Simulation summary

Formula, Symmetry, Functional, Remark, Alloy formation enthalpy from the Immm parent compounds Ba3Zn2Ge2 and Ba3In2Ge2 [meV atom⁻¹]
monoclinic Ba6Zn3InGe4, "C2, no. 5", HSE06 hybrid DFT, doubtful: it includes the strain energy of another functional's geometry, 5.111
monoclinic Ba3ZnInGe2, "C2/c, no. 15", DFT-LDA, doubtful: it includes the strain energy of another functional's geometry, 5.428